Calculated properties

When the (310) face of Ho3Ga5 in Cmcm is calculated with r²SCAN, the work function φ is 3.7 eV.
When Y2GaSn in P2_1/m is calculated with r²SCAN, the theoretical density is 5.92 g/cm3, the energy above the convex hull of competing phases is 8 meV/atom, the cohesive energy (E_coh) is 4.41 eV atom⁻¹ and the density of states at the Fermi level is 0.65 per eV per atom.
When Mg6Hf9N16 in C2/m is calculated with HSE, the calculated Eg is 2.0 eV.
When Pt5Cd2AlSi7 in R3m is calculated with r²SCAN, the theoretical density is 9.29 g/cm3, the energy above the convex hull of competing phases is 17 meV/atom, the cohesive energy (E_coh) is 4.98 eV atom⁻¹ and the density of states at the Fermi level is 0.26 per eV per atom.
When the (10-1) surface of Fe3Al3Si2 in P1 is calculated with r²SCAN, the Ead (intact NH3, r2SCAN) is -1.36 eV.
We ran DD-r2SCANH with spin-orbit coupling on CsBaSr2Mg7Al9N16 in P1 and found that its calculated Eg is 4.3 eV.
When Y6Pd16Si7 in Fm-3m is calculated with r²SCAN, the volume per atom is 17 Å³/atom.
When Bi(TeO3)I in P2_1/c is calculated with r2SCAN+D4, the calculated Eg is 2.7 eV.
We ran r²SCAN on NdAlF6 in R-3 and found that its theoretical density is 5.44 g/cm3.
We ran HSE on Tl2ZnGeTe4 in I-42m and found that its calculated Eg is 0.7 eV.
We ran r²SCAN on Ta3C2 in P-3m1 and found that its theoretical density is 14.75 g/cm3, its energy above the convex hull of competing phases is 24 meV/atom, its cohesive energy (E_coh) is 8.51 eV atom⁻¹ and its density of states at the Fermi level is 0.27 per eV per atom.
When RbY4Ge5 in Cmcm is calculated with GGA-PBEsol, the magnetization M is 0.0 μ_B/atom.
When RbLaSi2Te2O12 in P312 is calculated with r2SCAN+rVV10, the theoretical density is 4.94 g/cm3, the energy above the convex hull of competing phases is 45 meV/atom and the cohesive energy (E_coh) is 5.25 eV atom⁻¹.
When LiSr2TeF3 in P4/nmm is calculated with r²SCAN, the modulus of rigidity (G) is 31.3 GPa and the Young's modulus (Y) is 78.3 GPa.
We ran r²SCAN on the (10-1) surface of Ag3MgAu6Al2O6 in Cm and found that its E_surf is 0.9 J/m^2.
We ran GGA-PBEsol on the (120) face of Zr3Sb in P4_2/n and found that its work function φ is 3.8 eV.
When Ca2Ag4Sn3GeCl16 in P1 is calculated with r2SCAN+rVV10, the bulk modulus K is 15 GPa.
We ran GGA-PBEsol on the (0001) face of Rh5Pd2 in R-3m and found that its work function φ is 5.2 eV.
We ran r²SCAN on the (121) surface of ZrGe7O16 in Immm and found that its E_surf is 1.1 J/m^2.
We ran an optimally tuned hybrid (PBE-based, with a spin-orbit correction) on Lu3CuSiS7 in P6_3 and found that its calculated lowest direct band gap minus fundamental band gap from the optimally tuned hybrid is 0.00 eV.
When NdTaO4 in P2_1/c is calculated with HSE (remark: 4f levels left out), the calculated Eg (direct) is 6.30 eV.
We ran r2SCAN+rVV10 on the (001) face of Rb2GeCl4 in Pnma and found that its E_surf is 0.2 J/m^2.
We ran r²SCAN on the (103) face of Zn2Al in I4/mmm (slab: large) and found that its r²SCAN ΔE_ads(Cl) is -1.28 eV, its adsorption energy of OH calculated with the r²SCAN functional is -1.16 eV and its E_ads(Cl) − E_ads(OH) (r²SCAN) is -0.12 eV.
When Cs2TeO4 in Pnma is calculated with r²SCAN, the volume per atom is 24 Å³/atom.
We ran r²SCAN on TiF2 in Pnma (remark: with most of the surface rearranged) and found that its flatness of the equilibrium crystal habit is 1.47, its elongation ratio of the Wulff shape is 1.04 and its energy of formation of a 5 nm nanocrystal is -3.024 eV atom⁻¹.
We ran r²SCAN on NdMg12 in I4/mmm and found that its theoretical density is 2.33 g/cm3, its energy above the convex hull of competing phases is -2 meV/atom and its density of states at the Fermi level is 0.36 per eV per atom.
We ran r²SCAN on Sc6Zr3Ti7N16 in R-3m (spin-unpolarized) and found that its theoretical density is 5.39 g/cm3 and its density of states at the Fermi level is 0.345 per eV per atom.
We ran r2SCAN+rVV10 on EuGe15SiTe31 in P1 and found that its volume per atom is 33 Å³/atom.
We ran HSE on PtGa in P213 and found that its calculated Eg is 0.0 eV. Experiment gives PtGa (P213) a band gap of 0 eV (B20, a metal, no gap).
When KLiAgAsS4 in I-4 is calculated with r2SCAN+rVV10, the bulk modulus K is 36 GPa.
We ran HSE on NaAgF4 in I4/mcm and found that its calculated Eg (direct) is 3.48 eV and its calculated band gap including spin-orbit coupling is 3.39 eV.
We ran r²SCAN on NaPd3O4 in Pmmm and found that its modulus of rigidity (G) is 45 GPa and its Young's modulus (Y) is 119 GPa.